Calculated properties

Q: What does a mean-field microkinetic model on rev-vdW-DF2 (worse than guessing on published processes) give for two-step (AB) thermal ALD of Mo on single-crystal Mo(110), A = Mo(CH2CHCHCH2)3, B = CH3OH (doses: 10 Pa for 2 s then 100 Pa for 10 s, with 5 s purges) (remark: this model missed its lab check; the precursor already loosens a ligand as it lands; the model has no sink for the precursor's carbon, so any that stays limits growth; no growth of Mo, with solid C favoured; that may be false, as this functional puts deposition too far uphill)?
A: The net Mo deposition per ALD cycle at 200 °C is 0.00 atoms/nm², the net Mo deposition per ALD cycle at 300 °C is 0.00 atoms/nm² and the net Mo deposition per ALD cycle at 400 °C is 0.00 atoms/nm².

Task: estimate the a mean-field microkinetic model on r2SCAN+rVV10//rev-vdW-DF2 (worse than guessing on published processes) result for thermal ALD of Mo3Si on Si-terminated Mo3Si(110) using MoO2Br2, SiHCl3 and H2 in sequence (doses: 10 Pa for 2 s then 100 Pa for 10 s then 100 Pa for 10 s, with 5 s purges) (remark: this model missed its lab check; some by-products' volatility is assumed; saturation is unsure, as dense layers rebuild the surface; self-limited growth, off the film's composition, with solid SiO2 favoured).
Answer: net Mo deposition per ALD cycle at 300 °C 0.24 atoms/nm², net Si deposition per ALD cycle at 300 °C 0.47 atoms/nm², net Mo deposition per ALD cycle at 400 °C 2.4 atoms/nm² and net Si deposition per ALD cycle at 400 °C 4.8 atoms/nm²

Task: estimate the a mean-field microkinetic model on r2SCAN+rVV10//rev-vdW-DF2 (worse than guessing on published processes) result for thermal ABC-type ALD of MoSi2 (A = Mo(CO)6, B = Si2Cl6, C = H2) on Si-terminated tetragonal MoSi2(112) (doses: 10 Pa for 2 s then 100 Pa for 10 s then 100 Pa for 10 s, with 5 s purges) (remark: this model missed its lab check; the model has no sink for the precursor's carbon, so any that stays limits growth; no growth of MoSi2; that may be false, as this functional puts deposition too far uphill).
Answer: net Mo deposition per ALD cycle at 100 °C 0.00 atoms/nm², net Si deposition per ALD cycle at 100 °C 0.00 atoms/nm², net Mo deposition per ALD cycle at 200 °C 0.00 atoms/nm² and net Si deposition per ALD cycle at 200 °C 0.00 atoms/nm²